{"formula": "ceria (CeO₂)", "xc": "r²SCAN", "formation energy [eV/atom]": -3.72, "observed": "formation enthalpy = -1089 kJ/mol (fluorite, 298 K)"}
{"formula": "MoO2", "sg": "P31m", "xc": "HSE06", "formation energy [eV/atom]": -1.74, "observed": "MoO2 (monoclinic, P21/c): formation enthalpy = -587.9 kJ/mol (298 K)"}
{"formula": "orthorhombic Ti₂ScLiO₆", "sg": "Pmc2₁", "xc": "r²SCAN", "formation energy [eV/atom]": -3.33}
{"formula": "orthorhombic TiPd₂O₆", "sg": "Pnnm", "xc": "r²SCAN", "formation energy [eV/atom]": -1.38}
{"formula": "triclinic V₅Na₃O₁₄", "sg": "P1̄", "xc": "r²SCAN+rVV10", "formation energy [eV/atom]": -2.51}
{"formula": "tetragonal NbBa₂TlO₆", "sg": "I4/m", "xc": "HSE06", "formation energy [eV/atom]": -2.41}
{"formula": "monoclinic NbZr₅N₆", "sg": "C2/m", "xc": "r²SCAN", "formation energy [eV/atom]": -1.81}
{"formula": "triclinic WTi₅O₁₃", "sg": "P1̄", "xc": "HSE06", "formation energy [eV/atom]": -2.94}
{"formula": "hexagonal TaKSe₃", "sg": "P6₃/mmc", "xc": "r²SCAN+rVV10", "formation energy [eV/atom]": -1.07}
{"formula": "rhombohedral AuLaBa₂O₆", "sg": "R3̄", "xc": "r²SCAN", "formation energy [eV/atom]": -2.26}
{"formula": "Na2SrO", "sg": "P4/nmm", "case": "no spin", "xc": "r²SCAN", "formation energy [eV/atom]": -1.44}
{"formula": "orthorhombic Ta₂HfSb", "sg": "Cmcm", "case": "without spin polarization", "xc": "r²SCAN", "formation energy [eV/atom]": -0.32}
{"formula": "KCa3GaAl2Ge3O14", "sg": "Cm", "xc": "r²SCAN+rVV10", "formation energy [eV/atom]": -2.65}
{"formula": "orthorhombic Mg₂AlO₅B", "sg": "Pbam", "xc": "r²SCAN", "formation energy [eV/atom]": -3.02}
{"formula": "triclinic Mg₂Ga₂C₅N₁₀", "sg": "P1̄", "xc": "r²SCANh", "formation energy [eV/atom]": -0.34}
{"formula": "rhombohedral Ni₇Sr₉O₂₁", "sg": "R3̄c", "xc": "r²SCAN+U", "formation energy [eV/atom]": -2.07}
{"formula": "tetragonal Bi₂IrHf₅", "sg": "I4/mcm", "xc": "r²SCAN+rVV10", "formation energy [eV/atom]": -0.44}
{"formula": "WRe3O", "sg": "P-3m1", "xc": "r²SCAN", "formation energy [eV/atom]": -0.54}
{"formula": "monoclinic Ta₂Dy₂Pb₃BaO₁₂", "sg": "P2₁", "xc": "r²SCAN", "formation energy [eV/atom]": -2.83}
{"formula": "tetragonal AlBa₃O₄", "sg": "I4/mcm", "xc": "r²SCAN", "formation energy [eV/atom]": -2.85}
{"formula": "orthorhombic ZnBaClF₃", "sg": "Cmc2₁", "xc": "r²SCAN", "formation energy [eV/atom]": -3.08}
{"formula": "Ruddlesden-Popper MoSr₂O₄", "xc": "r²SCAN", "formation energy [eV/atom]": -2.75}
{"formula": "MgZrTe2I2", "sg": "P-3m1", "xc": "r²SCAN+D4", "formation energy [eV/atom]": -1.14}
{"formula": "rhombohedral As₂O₃", "sg": "R3c", "xc": "r²SCAN", "formation energy [eV/atom]": -1.17, "observed": "As2O3 (claudetite (monoclinic), P21/c): formation enthalpy = -655.67 kJ/mol (298 K)"}